First-principles data

r2SCAN+U predicts that Ti2WO6 (P-42_1m) has a calculated E_gap of 0.0 eV.
r²SCAN predicts that Nb2V4InSn (Pmmn) has a calculated E_gap of 0.0 eV.
HSE gives AlPS4 (P-42c) a calculated E_gap of 3.7 eV.
r²SCAN gives Co2Pd2GaAs (Amm2) a calculated E_gap of 0.0 eV.